Calculations on the surface reaction IrF6(ads) + Zn(ads) → IrF5(ads) + ZnF(ads) on Ir(111) with harmonic transition-state theory on rev-vdW-DF2 (remark: this method missed its lab check on barriers) yield a 200 °C forward rate constant per site at unit coverages, log10(k/s⁻¹) of 12.1, a 300 °C forward rate constant per site at unit coverages, log10(k/s⁻¹) of 12.1, a 400 °C forward rate constant per site at unit coverages, log10(k/s⁻¹) of 12.1 and a log10 of the reverse rate coefficient in s⁻¹ per surface site at 300 °C, for unit coverages of the reacting species of -2.1.